DFT results

At the PBEsol level, Ta4AlSn (I422) shows a formation energy of 0.1 eV atom⁻¹.

At the HSE06 level, Mg2Ge3 (C2/m) shows a formation energy of 0.1 eV atom⁻¹.

At the SevenNet-l3i5 (machine-learned potential) level, Cu3RhNi (Imm2) shows a formation energy of 0.0 eV atom⁻¹.

At the SevenNet-0+D3(BJ) (machine-learned potential) level, TaSr3N3 (Cmcm) shows a formation energy of -1.0 eV atom⁻¹.

According to r²SCAN+D3(BJ), C6H4BCl3N2Te (C2/m) has a formation energy of -0.3 eV atom⁻¹.

According to r²SCAN+SOC, ZrNb2C2 (Immm) has a formation energy of -0.8 eV atom⁻¹.

At the HSE06 level, BaSnScNbO6 (R3m) shows a formation energy of -2.8 eV atom⁻¹.

According to AM05, Cu5AgP (P4/mmm) (remark: doubtful: it includes the strain energy of another functional's geometry) has a formation energy of 0.0 eV atom⁻¹.

At the rev-vdW-DF2 level, Sn2Ir (Fm-3m) (remark: doubtful: it includes the strain energy of another functional's geometry) shows a formation energy of 0.0 eV atom⁻¹.

At the LDA level, Fe2Ba2LiN3 (C2/c) (remark: doubtful: it includes the strain energy of another functional's geometry) shows a formation energy of -0.9 eV atom⁻¹.

At the HSE06 level, TaIrSi (Pnma) shows a formation energy of -1.0 eV atom⁻¹.

At the PET-OMat-S (machine-learned potential) level, AlB3N4 (Amm2) shows a formation energy of -1.0 eV atom⁻¹.

At the LDA level, ScAgTeS (I2_12_12_1) (remark: doubtful: it includes the strain energy of another functional's geometry) shows a formation energy of -0.8 eV atom⁻¹.

At the SevenNet-0 (machine-learned potential) level, Zr2Pt2O (P4/mmm) shows a formation energy of -1.1 eV atom⁻¹.

At the HSE06 level, Zr2FeIn (P4/mmm) (remark: doubtful: it includes the strain energy of another functional's geometry) shows a formation energy of -0.2 eV atom⁻¹.

At the PBEsol level, In2B4PSb5 (P3m1) shows a formation energy of 0.3 eV atom⁻¹.

According to PBEsol, NiCo3Ru2 (Pm) has a formation energy of 0.1 eV atom⁻¹.

According to rev-vdW-DF2, NbSn2Se5S (Cm) has a formation energy of -0.5 eV atom⁻¹.

At the PBEsol level, Sn2PdAu4Ag (Pmm2) shows a formation energy of -0.1 eV atom⁻¹.

At the r²SCAN+D3(BJ) level, SnV2HfS8 (P2/m) shows a formation energy of -1.1 eV atom⁻¹.

At the SevenNet-0 (machine-learned potential) level, In5BN5P (Cm) shows a formation energy of 0.2 eV atom⁻¹.

At the MS0 level, GaPdCa (P2_1/c) (remark: doubtful: it includes the strain energy of another functional's geometry) shows a formation energy of -0.8 eV atom⁻¹.

According to N12, Ni3GeS4 (Pmm2) has a formation energy of -0.3 eV atom⁻¹.

At the LDA level, CoTa (R-3m) (remark: doubtful: it includes the strain energy of another functional's geometry) shows a formation energy of 0.2 eV atom⁻¹.